Simulation summary

YSb3S6 in P21/m by HSE06 hybrid DFT -> computed direct gap Eg^dir 1.53 eV
Hf2YB6 in No. 191 by r²SCAN, from the optical spectrum -> Drude plasma frequency 4.63 eV
Bi(N3)3 in P-1 by r²SCAN+rVV10 -> density 4.14 g/cm^3, energy above the lowest-energy combination of other phases 567 meV atom⁻¹, crystal binding energy relative to isolated atoms 4.05 eV atom⁻¹
ZnNi3Y4 in No. 25 by r2SCAN meta-GGA -> net spin moment 0.00 Bohr magnetons per atom